Calculated properties

Calculations on MgZr [P4/mmm, no. 123] (keeping the PdMg lattice) with WC yield a lowest optical-branch frequency at the BZ center (negative for an imaginary mode) of 377.9 cm-1.

Calculations on Fe3Mn [P4/mmm, no. 123] with MEAM (force field) yield a lowest optical-branch frequency at the BZ center (negative for an imaginary mode) of 194.4 cm-1.